Within HSE06, Zr$_{2}$TiV$_{3}$N$_{8}$ (Cm) is found to have a formation energy of -1.28 eV/atom.
B$_{4}$PAs$_{2}$Sb (Cm) was studied in TPSS (remark: doubtful: it includes the strain energy of another functional's geometry), where its formation energy equals 0.05 eV/atom.
Within HSE06+D3(BJ), a nanosheet of AuGaBrI$_{3}$ (P1) (1L nanosheet) (remark: doubtful: it includes the strain energy of another functional's geometry) is found to have a formation energy of -0.56 eV/atom.
γ2-Mn5Al8 (R3m) was studied in BEEF-vdW (remark: doubtful: it includes the strain energy of another functional's geometry), where its formation energy equals -0.16 eV/atom. As measured, it has a formation enthalpy of -40.8 kcal/mol (298 K).
SrLiBiTe$_{3}$ (P2$_{1}$/m) was studied in MACE-MPA-0 (machine-learned potential), where its formation energy equals -0.92 eV/atom.
Within optB88-vdW, BaI$_{4}$ (P-1) (remark: doubtful: it includes the strain energy of another functional's geometry) is found to have a formation energy of -1.65 eV/atom.
MnCuGa (P-6m2) was studied in PET-OMat-S (machine-learned potential), where its formation energy equals -0.06 eV/atom.
Within r2SCAN, ScAuZnAl (F-43m) is found to have a formation energy of -0.58 eV/atom.
Within PET-OMat-S (machine-learned potential), Ni$_{7}$Cu$_{3}$ (C2/m) is found to have a formation energy of 0.04 eV/atom.
Within TM, a nanosheet of Cu$_{2}$TeBr$_{6}$ (R-3) (1L nanosheet) (remark: doubtful: it includes the strain energy of another functional's geometry) is found to have a formation energy of -0.38 eV/atom.
Within PBEsol, YGa$_{3}$ (R-3m) is found to have a formation energy of -0.60 eV/atom.
CsKNa$_{2}$Te$_{2}$ (P-3m1) was studied in r2SCAN, where its formation energy equals -1.20 eV/atom.
Within MACE-MPA-0 (machine-learned potential), Mg$_{3}$La$_{3}$PdIn$_{2}$ (P-62m) is found to have a formation energy of -0.51 eV/atom.
Within PBEsol+D3, Rb$_{6}$Tl$_{3}$As$_{2}$P (C2) (remark: doubtful: it includes the strain energy of another functional's geometry) is found to have a formation energy of -0.27 eV/atom.
Ga$_{7}$N$_{4}$P$_{3}$ (R3m) was studied in BEEF-vdW, where its formation energy equals -0.20 eV/atom.
Within PBEsol, LaY3Sc4Pt8 (I4/mmm) is found to have a formation energy of -1.14 eV/atom.
Within r2SCAN, Ca$_{2}$MnN$_{3}$ (P-1) (remark: doubtful) is found to have a formation energy of -0.97 eV/atom.
MgZnGa$_{2}$Al$_{2}$O$_{8}$ (Imm2) was studied in PBEsol, where its formation energy equals -2.49 eV/atom.
Within r2SCAN, Mg$_{2}$AuZn$_{3}$ (R-3m) is found to have a formation energy of -0.29 eV/atom.
Within HSE06, Ba$_{2}$CN$_{2}$Br$_{2}$ (C2/m) is found to have a formation energy of -1.58 eV/atom.
Within r2SCAN, Pd$_{5}$Cu$_{2}$Sb (I4/mmm) is found to have a formation energy of -0.27 eV/atom.
Within r²SCAN+SOC, Rh$_{3}$Zn$_{2}$Sb (P-3m1) (remark: doubtful: it includes the strain energy of another functional's geometry) is found to have a formation energy of -0.47 eV/atom.
ordered Ta$_{0.5}$Nb$_{0.5}$Au (Cmm2) was studied in r2SCAN, where its formation energy equals -0.13 eV/atom.
Within LDA, Hf$_{6}$FeSn$_{2}$ (P-62m) (remark: doubtful: it includes the strain energy of another functional's geometry) is found to have a formation energy of -0.39 eV/atom.
Mg$_{3}$LaY$_{2}$Ag$_{3}$ (Amm2) was studied in WC (remark: doubtful: it includes the strain energy of another functional's geometry), where its formation energy equals -0.29 eV/atom.
A nanosheet of InSb$_{5}$Se$_{4}$Te$_{5}$ (Cm) (1L nanosheet) was studied in MACE-MPA-0+D3(BJ) (machine-learned potential), where its formation energy equals -0.15 eV/atom.
Ti$_{5}$V$_{3}$N$_{2}$ (I4/mmm) was studied in PBEsol, where its formation energy equals -0.73 eV/atom.
Within MACE-MPA-0 (machine-learned potential), Pd4AgO8 (C2/m) is found to have a formation energy of -0.45 eV/atom.
Within r²SCAN+D3(BJ), Nb$_{3}$Te$_{2}$ (I4/mmm) is found to have a formation energy of -0.41 eV/atom.
Within r²SCAN+rVV10, Co$_{2}$NiPtCu$_{6}$ (Pm) (remark: doubtful: it includes the strain energy of another functional's geometry) is found to have a formation energy of 0.02 eV/atom.
Within PBEsol, Ti3CoIr2Rh3Al3 (Imm2) is found to have a formation energy of -0.92 eV/atom.
WAlO$_{4}$ (Cmmm) was studied in PBEsol, where its formation energy equals -2.52 eV/atom.